Simulation summary

Crystal; Symmetry; Method; Formation energy from the elements [eV atom⁻¹]
tetragonal Ga₂GeP₄Zn; I4̄2m; r²SCAN; -0.4
hexagonal CaPt₅; P6/mmm; r²SCAN; -0.6
tetragonal Au₂CuO₄; I4₁/a; HSE; -0.1
rhombohedral F₆Hg₂K; R32; r²SCAN; -1.8